With r2SCAN+rVV10//rev-vdW-DF2, we obtain for the surface reaction SiH$_{2}$SiH$_{2}$(a) → 2 SiH$_{2}$(a) on Si-terminated Mo$_{3}$Si (110) precovered with 5.9 O per square nanometre (1.35 nm² cell) (remark: the same calculation in rev-vdW-DF2 missed its lab check on clean surfaces' barriers; the layer rearranges into a higher form than its reference, and a lower one may exist; the saddle has no imaginary mode on a rigid slab) a reverse barrier height, E$_{b}$,rev, from products at infinite separation on the surface of 0.68 eV.

Calculations on the reaction O2* → 2 O* on Rh(211) precovered with 1.7 (MeCp) per nm² (1.78 nm² cell) with rev-vdW-DF2 (remark: this method missed its lab check on clean surfaces' barriers; the layer has a lower arrangement that the search missed; counts from the reactant's rearranged layer; the top may be too high, as its layer is in a higher form than the reactant's) yield a reverse barrier height, E$_{b}$,rev, from products at infinite separation on the surface of 2.51 eV.